Simulation summary

Calculations on a single Co adatom on one layer of pseudomorphic Pt on Ir(111) with GGA-PBEsol (remark: not checked against measurements; the added element's arrangement is assumed) yield a hopping barrier along the easiest diffusion direction of 0.141 eV.